DFT results

At the r2SCAN+rVV10 level, Bi3S4 in C2/m shows a formation energy of -0.37 eV per atom.